DFT results

reaction Ru(Me-amd)2(CO)2* → Ru(Me-amd)2(CO)* + CO* on Ru(10-15) precovered with 5.9 CO per nm², 1.69 nm² cell, Me-amd: N,N'-dimethylacetamidinate by RPBE//rev-vdW-DF2 (remark: the saddle has no imaginary mode on a rigid slab) => energy of the transition state less that on the clean surface, both relative to the gas 2.41 eV
N2H4(ad) → 2 NH2(ad) on Mo(321) (CO precoverage: 9.0 nm⁻²), A = 1.11 nm² by rev-vdW-DF2 (remark: this method missed its lab check on clean surfaces' barriers; the layer has a lower arrangement that the search missed; counts from the reactant's rearranged layer; the search may have missed a lower arrangement of the layer) => energy of the transition state less that on the clean surface, both relative to the gas -0.20 eV
reaction Rh(acac)(cod)* → Rh(acac)* + cod* on Rh(111) precovered with 5.7 NH per nm², 1.57 nm² cell, acac: acetylacetonate, cod: 1,5-cyclooctadiene by optB88-vdW//rev-vdW-DF2 (remark: the same calculation in rev-vdW-DF2 missed its lab check on clean surfaces' barriers; the clean surface's value is doubtful; only an estimate, as no saddle converged; it binds differently on the clean surface) => energy of the transition state less that on the clean surface, both relative to the gas 1.42 eV
Ir(CH2CHCH2)3* → Ir(CH2CHCH2)2(CH2CHCH)* + H* on Ir(111) already carrying 5.6 × 10¹⁴ CO/cm², A = 1.61 nm² by optB88-vdW//rev-vdW-DF2 (remark: the same calculation in rev-vdW-DF2 missed its lab check on clean surfaces' barriers; the barrier may be too high, as the path starts above the reactants' lowest state; the clean surface was searched harder than the layer; it binds differently on the clean surface) => energy of the transition state less that on the clean surface, both relative to the gas 0.63 eV